First-principles data

Task: estimate the r2SCAN+rVV10 result for silver gold selenide (AgAuSe3) in C2/c (ISPIN = 1).
Answer: formation energy 0.07 eV per atom

Task: estimate the r²SCAN result for ThPb2Si2O8 in P3.
Answer: formation energy -2.73 eV per atom